DFT-PBEsol gives cobalt (P6<sub>3</sub>/mmc, No. 194) ([2-1-10] tensile deformation with full transverse and shear relaxation) a strain energy at 8.8% tensile strain of 49.8 meV/atom and a strain energy at 10% tensile strain of 59.7 meV/atom.
G0W0@ωB97X-D3(BJ)//ωB97X-D3(BJ) gives gaseous HfHCl3 (name: trichlorohydridohafnium) (remark: not checked against measurements) an electron binding energy of occupied level 1, numbered downward from the highest with degenerate levels taken together of 11.7 eV, an electron binding energy of occupied level 2, numbered downward from the highest with degenerate levels taken together of 12.2 eV, an electron binding energy of occupied level 3, numbered downward from the highest with degenerate levels taken together of 12.6 eV, an electron binding energy of occupied level 4, numbered downward from the highest with degenerate levels taken together of 13.0 eV, an electron binding energy of occupied level 5, numbered downward from the highest with degenerate levels taken together of 13.6 eV and an electron binding energy of occupied level 6, numbered downward from the highest with degenerate levels taken together of 14.3 eV.
ωB97M-V/SMD//B3LYP-D4 gives INT3 of Si-N bond cleavage in the Si₃N₄ cluster model SiF<sub>3</sub>-NHSiH<sub>3</sub> by H<sub>3</sub>PO<sub>4</sub> in aqueous solution (4 further explicit waters, etchant at 1 mol/L, associative path; at this point: adduct) a WBI of the Si–N bond to the leaving group of 0.45, an IAO net charge q(Si) of the central atom of 1.93 e and an IAO charge on the leaving N of -0.94 e.
r2SCAN on HSE06 geometries gives a S–C defect pair (S<sub>O</sub>–C<sub>O</sub>) in monoclinic hafnium oxide (charge +1, spin 1/2, on the O site with 3 Hf at a mean 2.08 Å and the O site with 3 Hf at a mean 2.08 Å, about C1 symmetry, nucleus: Hf with 6 O at 2.03 to 2.27 Å, 1 C at 2.25 Å and 1 S at 3.22 Å, 2.25 Å from the atom with the most spin) (remark: the isotropic part lacks core polarization) an A<sub>iso</sub>(¹⁷⁷Hf) of 15.4 MHz and an axial part (A∥ − A<sub>iso</sub>)/2 of the ¹⁷⁷Hf hyperfine tensor of 3.06 MHz.
r2SCAN+rVV10 gives the band of the rock of CH3 bonded to Pt (mixed with the bend of CH bonded to two C and Pt; 6 modes per cell) at the reacting site after the step Pt(MeCp)Me3 → C9H15Pt* + H* (Pt(MeCp)Me3 dissociates at a C-H bond of the ring's methyl) on Ir(111), with a quarter layer of O in fcc hollows (2×2) (1.0 nm² cell) (remark: such values missed their lab check in r2SCAN+rVV10; the product may have lower forms) a minimum harmonic wavenumber among the band's modes of 828 cm⁻¹ and an upper end of the band's harmonic frequency range of 882 cm⁻¹.
r2SCAN+rVV10 gives initially clean NiAl(110) after adsorption of 4.3 N atoms per nm² (cell area 0.92 nm²) (remark: a rebuilt layer, which a real surface needn't reach) a total number of ruptured back bonds in the cell of 28.
ωB97M-V//r2SCAN+rVV10 gives GaAs(110) with one OH on each top Ga and one H on each top As, with adsorbed ZrCl<sub>4</sub> (molecular adsorption, coverage 0.74 nm⁻²) (remark: not checked against measurements; the surface is metastable, as it has a lower form; at best metastable, as a reacted form is lower in r2SCAN+rVV10) an E<sub>ads</sub> (negative for stable adsorption) of -1.82 eV.
DFT-r2SCAN gives a Zn atom (bonded to 4 O; 3.78 Å from the defect) at an O vacancy (charge 0; the missing O was bonded to 2 In and 2 Zn; nearest metals In at 1.7 Å, Zn at 2.1 Å, Zn at 2.4 Å, In at 2.6 Å and Zn at 3.2 Å) in amorphous In-Zn oxide (In:Zn = 1:2) (remark: such values missed their lab check; a learned potential made the glass; it may ionize in a larger cell; the sign means little, as η is near 1) a ⁶⁷Zn quadrupolar coupling constant C_Q of 11.9 MHz and a quadrupole asymmetry parameter η of 0.91.
r2SCAN ΔSCF predicts that the metal atom (of those within 4 Å) whose 1s level changes most at an O vacancy (charge +2) in amorphous mixed oxide of indium, gallium and zinc in the atomic proportions 1:3:6 (remark: not checked against measurements; a learned potential made the glass; without the cell's charged background, about 0.2 eV higher per unit of positive charge; some sites aren't minima in HSE06; some sites include a lasting rearrangement of the glass) has an average Zn 2p chemical shift at 24 zinc sites from the mean zinc binding energy in the defect-free film of 0.65 eV, a lowest shift in Zn 2p core-electron binding energy (ΔCEBE) among 24 zinc sites, measured from the zinc mean in the defect-free film of -0.58 eV, a highest zinc 2p binding-energy shift among the 24 sites occupied by zinc, with that element's mean in the defect-free film taken as zero of 1.35 eV, a mean Zn 2p core-level binding-energy shift over the 17 sites bonded to 3 O (relative to the Zn mean in the defect-free film) of 0.82 eV and a mean Zn 2p core-level binding-energy shift over the 7 sites bonded to 4 O (relative to the Zn mean in the defect-free film) of 0.25 eV.
r2SCAN+rVV10 with HSE06 band edges predicts that an Au interstitial (Au<sub>i</sub>) in ordered GeSe<sub>0.25</sub>S<sub>0.75</sub> (P-1, No. 2) (ordered alloy, under the most favorable growth conditions for the defect, Δμ_Au = 0 eV relative to the elemental phase) (remark: a lower state may be missing; not checked against measurements) has an energy of formation for net charge +3 with the electron chemical potential at the VBM of 0.71 eV, an energy of formation for net charge +1 with the electron chemical potential at the VBM of 0.61 eV, an energy of formation for net charge 0 with the electron chemical potential at the VBM of 1.78 eV, an energy of formation for net charge -1 with the electron chemical potential at the VBM of 2.68 eV and a formation energy for E<sub>F</sub> in the middle of the band gap of 1.41 eV.
r2SCAN+rVV10 predicts that an isolated Pd adatom at the B-type step (triangular microfacet) on Zn(0001) (remark: this method missed its lab check on barriers; the adatom is metastable, as it's lower once it enters or rearranges the surface) has an upper-terrace diffusion barrier (hopping) of 0.265 eV, an activation energy for adatom hopping along the foot of the step of 0.140 eV, a downhill hopping barrier across the step, from the upper edge of 0.419 eV, a saddle-point energy for hopping down the step relative to the terrace-diffusion saddle point of 0.486 eV, a step-descent barrier by exchange, from the upper step edge of 0.006 eV and an ESB for descent by exchange (descent transition state relative to terrace transition state) of 0.074 eV.
harmonic transition-state theory on optB88-vdW//rev-vdW-DF2 predicts that the reaction HCl* → Cl* + H* on Ru/Si-terminated CsCl-type RuSi(110) precovered with 8.2 Cl per nm² (A = 0.97 nm²) (remark: the same calculation in rev-vdW-DF2 missed its lab check on clean surfaces' barriers; the surface itself rearranges; the layer rearranges into a higher form than its reference, and a lower one may exist; the layer rearranges into a lower form than its reference; the layer has a lower arrangement that the search missed; the search may have missed a lower arrangement of the layer) has a base-10 logarithm of the per-site reverse rate constant in s⁻¹ at 300 °C and unit coverages of 12.2.
r2SCAN+rVV10//rev-vdW-DF2 gives CH<sub>3</sub>OH* → CH<sub>3</sub>O* + H* on acac-precovered Rh(211) (1.7 acac/nm²) (1.78 nm² cell, acac: acetylacetonate) (remark: not checked against measurements; the slab's lower magnetic state isn't used) a reaction energy for separately adsorbed reactants and products of -0.37 eV.
DFT-r2SCAN predicts that substitution of Si by Ti at the coincidence interface formed by the Si-terminated (111) surface of CoSi<sub>2</sub> and the N-terminated (0001) surface of WC-type TaN (area per solute 0.86 nm², supercell with 7:12 surface cells, rotation angle 10.9°, in-plane strains in TaN of -2.2% and -2.2%) (remark: this method missed its lab check; an idealized interface, with no sites tried inside the TaN; a lower structure may exist; the clean interface may be only metastable; the conductor would break within itself first; the fracture surfaces are metastable) has a Rice-Wang change in work of separation per solute atom, solute on the CoSi<sub>2</sub> fracture surface (negative if embrittling) of 1.82 eV and a change in work of separation per unit area, solute on the CoSi<sub>2</sub> fracture surface of 0.34 J/m².
r2SCAN+rVV10 gives the reaction SiH3* → SiH2* + H* (decomposition of an adsorbed fragment; the group's H moves to a surface Al atom that is three or more bonds from its site, and its Si atom bonds to a surface N atom that is two bonds from its site) at two bonded surface atoms (Al-H and N-SiH3) on (10-10) surface of AlN, otherwise clean (simulation cell of area 1.23 nm²) (remark: its k-points omit Γ, so the gap may be too wide) a calculated thin-slab band gap with surface states for the starting surface of 3.28 eV and a calculated E<sub>LUMO</sub> − E<sub>HOMO</sub> of the thin slab with the products on the surface (surface states counted) of 2.44 eV.
DFT-r2SCAN gives Mn on the Al site at the coincidence interface between Al<sub>3</sub>Sc(111) and Ti-terminated TiN(111) (most stable solute position, Γ = 1/0.87 atoms/nm², 1:4 interface supercell, twisted by 0°, TiN lattice strained -3.4% and -3.4%) (remark: an idealized interface, with no sites tried inside the TiN) a nearest Al neighbour distance from the Mn solute of 2.81 angstrom, a nearest Sc neighbour distance from the Mn solute of 2.83 angstrom, a Hirshfeld magnetic moment of the Mn solute of 3.82 μ_B and a Voronoi volume of the Mn solute of 16.9 Å3.